Computed values

Compound  Symmetry  System  Theory  Remark  Result
AlPt2Ca2  Immm, No. 71  under uniaxial strain of +0.75% in the [001] direction  DFT (r2SCAN)  -  density of states within about 0.2 eV of the Fermi level 0.380 states/eV per atom; energy relative to the unstrained cell 0.336 meV/atom; uniaxial stress, positive in tension 0.669 GPa
Ag5La  F-43m, No. 216  -  DFT (r2SCAN)  -  density of states within about 0.2 eV of the Fermi level 0.537 states/eV per atom
PdO2F  C2221, No. 20  (010) biaxial strain, ε = -3%  DFT (LDA)  -  density of states within about 0.2 eV of the Fermi level 0.474 states/eV per atom
InV3  P4/mmm, No. 123  -  vdW-DF2  -  density of states within about 0.2 eV of the Fermi level 0.813 states/eV per atom; mean Fermi velocity 2.273 10⁵ m/s; shear modulus (Hill average) 57.16 GPa; Young's modulus (Hill average) 147.5 GPa; elastic constant C11 204.4 GPa; elastic constant C12 77.55 GPa
Co3AgNb2  R-3m, No. 166  -  DFT (PBEsol)  doubtful: the average over energy may be far from the value at the Fermi level itself, and can even change the other way  density of states within about 0.2 eV of the Fermi level 1.550 states/eV per atom
IrNi3Ge2Si2  Pm  -  r2SCAN+rVV10  -  density of states within about 0.2 eV of the Fermi level 0.269 states/eV per atom
RhSrBaGe  R3m, No. 160  (0001) biaxial strain, ε = -3%  SG4  -  density of states within about 0.2 eV of the Fermi level 1.032 states/eV per atom; energy relative to the unstrained cell 18.55 meV/atom; mean in-plane stress, positive in tension -3.058 GPa
Hf3S  P6322, No. 182  -  WC  -  density of states within about 0.2 eV of the Fermi level 0.537 states/eV per atom